First-principles data

Co1 Ga1 Ge1(110) surface (space group F-43m), 11.8 Å film by r2SCAN meta-GGA -> D(E) averaged from about 0.2 eV below to about 0.2 eV above E_F 0.640 states/eV per atom